Calculated properties

| formula | system | theory | remark | QTAIM charge of the attacked Na center [e] | net atomic charge of the leaving O from Bader analysis [e] | q_Bader(N of the molecule) [e] | Bader charge on the transferred H atom [e] |
|---|---|---|---|---|---|---|---|
| Na2Si2O5 with an amorphous structure | reaction Na-O + NH3 → Na-NH2 + H-O of one molecule with one Na-O bond, at one 2.27 Å bond picked for a low transition state, with the attacked Na bonded to 4 O, and the leaving O to 1 Si and 3 Na at angles of 88°, 120° and 139° to the bond, in the product | r²SCAN+rVV10 | a learned potential made the glass; other bonds change too | 0.86 | -1.50 | -1.50 | 0.66 |